Computed values

Crystal, System, Functional, Remark, Result
amorphous In-Ga oxide (In:Ga = 2:1), "O atom (neighbours Ga at 1.81 Å (which has 4 O), Ga at 1.90 Å (4 O), In at 2.13 Å (6 O); 3.4 Å from the defect) at an O vacancy (charge 0; the missing O was bonded to 1 In and 2 Ga; nearest metals In at 1.5 Å, Ga at 1.9 Å, In at 3.2 Å, Ga at 3.2 Å and Ga at 3.4 Å), 1 eV broadening, energy scale calibrated to ZnO's measured peak", r2SCAN with a full core hole, not checked against measurements; a learned potential made the glass; includes a lasting rearrangement of the glass, "σ_peak (O K-edge absorption, 1st of 2 peaks) 1.11 Mb; maximum cross-section σ_max of O K-edge absorption peak 2 of 2 0.96 Mb"
a-InGaO (In:Ga = 1:2), "O atom (neighbours Ga at 1.81 Å (which has 4 O), Ga at 1.90 Å (5 O), In at 2.08 Å (5 O)), melt-quench model no. 8, without defects, 1 eV smearing, energy calibration from the experimental ZnO peak position", r2SCAN with half a core hole, not checked against measurements; a learned potential made the glass, "σ_peak (O K-edge absorption, 1st of 3 peaks) 0.99 Mb; maximum cross-section σ_max of O K-edge absorption peak 2 of 3 1.00 Mb; oxygen K-edge X-ray absorption cross section at peak 3 of 3 0.86 Mb"
amorphous Ga-Zn oxide (Ga:Zn = 1:2), "O atom (neighbours Ga at 1.87 Å (which has 4 O), Zn at 1.97 Å (4 O), Zn at 2.03 Å (4 O), Zn at 2.43 Å (5 O); 2.29 Å from the defect) at an O vacancy (charge +2; the missing O was bonded to 1 Ga and 2 Zn; nearest metals Zn at 2.0 Å, Ga at 2.0 Å, Zn at 2.2 Å, Ga at 3.2 Å and Zn at 3.2 Å), 1 eV broadening, energy scale calibrated to ZnO's measured peak", LAK with a full core hole on r2SCAN geometries, not checked against measurements; a learned potential made the glass; includes a lasting rearrangement of the glass, "σ_peak (O K-edge absorption, 1st of 2 peaks) 0.98 Mb; maximum cross-section σ_max of O K-edge absorption peak 2 of 2 0.72 Mb"
a-InZnO (In:Zn = 1:2), "O atom (neighbours Zn at 1.96 Å (which has 4 O), Zn at 1.98 Å (4 O), Zn at 1.99 Å (4 O), In at 2.09 Å (5 O)), melt-quench model no. 4, without defects, 1 eV smearing, energy calibration from the experimental ZnO peak position", r2SCAN with a full core hole, not checked against measurements; a learned potential made the glass, "σ_peak (O K-edge absorption, 1st of 3 peaks) 0.88 Mb; maximum cross-section σ_max of O K-edge absorption peak 2 of 3 0.98 Mb; oxygen K-edge X-ray absorption cross section at peak 3 of 3 0.78 Mb"
amorphous InGaZnO4 of low density (5.53 g/cm³), "O atom (of a hydroxyl; neighbours Ga at 1.92 Å (which has 5 O), Zn at 2.09 Å (4 O), Zn at 2.13 Å (4 O); H at 0.979 Å; 0.98 Å from the defect) at interstitial H (charge +1; as a hydroxyl; nearest metals Zn at 2.4 Å, Zn at 2.4 Å, Zn at 2.4 Å, Ga at 2.4 Å and In at 2.7 Å), 1 eV broadening, energy scale calibrated to ZnO's measured peak", r2SCAN with half a core hole, not checked against measurements; a learned potential made the glass, "σ_peak (O K-edge absorption, 1st of 2 peaks) 1.17 Mb; maximum cross-section σ_max of O K-edge absorption peak 2 of 2 1.92 Mb"
a-InZnO (In:Zn = 1:1), "O atom (neighbours Zn at 1.90 Å (which has 4 O), Zn at 1.97 Å (4 O), Zn at 2.01 Å (4 O), In at 2.07 Å (5 O); 2.3 Å from the defect) at an O vacancy (charge +2; the missing O was bonded to 2 In and 2 Zn; nearest metals In at 2.2 Å, Zn at 2.3 Å, Zn at 2.5 Å, In at 2.7 Å and Zn at 2.9 Å), spectrum broadened by 1 eV, photon energies calibrated using the experimental ZnO peak", r2SCAN with half a core hole, not checked against measurements; a learned potential made the glass; includes a lasting rearrangement of the glass, "σ_peak (O K-edge absorption, 1st of 4 peaks) 0.88 Mb; maximum cross-section σ_max of O K-edge absorption peak 2 of 4 1.11 Mb; oxygen K-edge X-ray absorption cross section at peak 3 of 4 0.81 Mb; oxygen K-edge X-ray absorption cross section at peak 4 of 4 0.46 Mb"
amorphous In-Ga-Zn oxide (In:Ga:Zn = 1:4:1), "O atom (neighbours Ga at 1.97 Å (which has 5 O), Ga at 1.99 Å (6 O), In at 2.16 Å (6 O), In at 2.17 Å (6 O)), defect-free, quenched sample 4, 1 eV broadening, energy scale calibrated to ZnO's measured peak", LAK with a full core hole on r2SCAN geometries, not checked against measurements; a learned potential made the glass, "σ_peak (O K-edge absorption, 1st of 5 peaks) 0.88 Mb; maximum cross-section σ_max of O K-edge absorption peak 2 of 5 0.73 Mb; oxygen K-edge X-ray absorption cross section at peak 3 of 5 0.69 Mb; oxygen K-edge X-ray absorption cross section at peak 4 of 5 0.76 Mb; oxygen K-edge X-ray absorption cross section at peak 5 of 5 0.42 Mb"
amorphous In-Zn oxide (In:Zn = 1:5), "O atom (neighbours Zn at 1.94 Å (which has 4 O), Zn at 1.95 Å (4 O), Zn at 2.02 Å (4 O), In at 2.23 Å (6 O); 3.99 Å from the defect) at an O vacancy (charge 0; the missing O was bonded to 2 In and 2 Zn; nearest metals In at 1.2 Å, Zn at 2.0 Å, In at 2.5 Å, Zn at 2.7 Å and Zn at 3.6 Å), 1 eV broadening, energy scale calibrated to ZnO's measured peak", r2SCAN with half a core hole, not checked against measurements; a learned potential made the glass, "σ_peak (O K-edge absorption, 1st of 3 peaks) 0.95 Mb; maximum cross-section σ_max of O K-edge absorption peak 2 of 3 1.24 Mb; oxygen K-edge X-ray absorption cross section at peak 3 of 3 0.48 Mb"